The reaction O-H* + MoO2Cl2 → O-MoOCl2(OH)* at a full inhibitor layer of acetic acid (bound by AcOH + OH* → C2H3O2* + H2O; 3.9 per nm²), less one molecule per cell, on a-Ta2O5 with a surface OH coverage of 4.7 per nm² (1.27 nm² cell, gas at 10 Pa) was studied in transition-state theory on optB88-vdW//r2SCAN+rVV10 (remark: not checked against measurements; from a constrained structure, not a true saddle; one patch of a glass that a learned potential made; the slab has a lower form; with estimated vibrations), where its log k (base 10, k in s⁻¹) for the surface reaction from the adsorbed state at 400 °C equals 1.5.
Within transition-state theory on HSE06-D3(BJ)//r2SCAN+rVV10, the reaction Mo(C6H6)* + H2 → MoH(C6H6·H)* on OH-terminated amorphous Al2O3 (7.2 groups/nm²) with Mo(C6H6)* from Mo(C6H6)2 adsorption (C6H6 given off as the byproduct) (1.11 nm² cell, gas at 10 Pa) (remark: not checked against measurements; a lower path may exist; one patch of a glass that a learned potential made; the precursor's own reaction is doubtful; the slab has a lower form; with estimated vibrations) is found to have a log k (base 10, k in s⁻¹) for the surface reaction from the adsorbed state at 250 °C of 2.6.